[DFT (PBEsol)] HfZrO4 [Cmmm]: lowest optical-branch frequency at the BZ center (negative for an imaginary mode) = 109.8 1/cm
[r2SCAN meta-GGA] 1T-palladium ditelluride, at 8 GPa: lowest optical-branch frequency at the BZ center (negative for an imaginary mode) = 91.66 1/cm
[MACE-MPA-0 (machine-learned potential)] Pb2ZrSnO6 [P4mm]: lowest optical-branch frequency at the BZ center (negative for an imaginary mode) = -65.41 1/cm
[DFT (PBEsol)] β-trigermanium tetranitride: lowest optical-branch frequency at the BZ center (negative for an imaginary mode) = 104.9 1/cm, mean clamped-ion dielectric constant = 5.185
[PET-OMAD-S (machine-learned potential)] WNbSi4 [Cmmm]: lowest optical-branch frequency at the BZ center (negative for an imaginary mode) = 175.9 1/cm
[r2SCAN meta-GGA] ordered In0.5Al0.5Sb [P3m1]: lowest optical-branch frequency at the BZ center (negative for an imaginary mode) = 39.92 1/cm
[MACE-MPA-0 (machine-learned potential)] CaMnOS [Pmmm]: lowest optical-branch frequency at the BZ center (negative for an imaginary mode) = -177.3 1/cm
[SevenNet-0 (machine-learned potential)] TaNiSi [F-43m]: lowest optical-branch frequency at the BZ center (negative for an imaginary mode) = 227.6 1/cm